Formula & System & Method & Remark & Result \\
\hline
tetragonal (P42/nmc) Hf0.5Zr0.5O2 with Al on 3.12% of the cation sites and H on 1.56% of the anion sites & stress-free, one quasi-random Zr16Hf15AlO63H cell & r2SCAN+rVV10 & the cell is held, and may deform if free & effective polar optical phonon frequency 194 cm-1 \\
wurtzite-type ZnO with sodium substituted on 16.7% and indium on 16.7% of the cation sites & stress-free, Zn$_{32}$Na$_8$In$_8$O$_{48}$ SQS supercell, one configuration & r2SCAN+rVV10 & the gap is narrow, which makes responses unsure & effective polar phonon frequency perpendicular to c 342 cm-1; effective polar phonon frequency parallel to c 326 cm-1 \\